When Be4Te3O (P-43m, cubic) is calculated with SCAN+rVV10, the energy of mixing from BeTe and BeO in the F-43m structure is 431.2 meV/atom.

When Be2TeO (P-4m2, tetragonal) is calculated with HSE06 hybrid DFT (remark: doubtful: it includes the strain energy of another functional's geometry), the energy of mixing from BeTe and BeO in the F-43m structure is 751.6 meV/atom.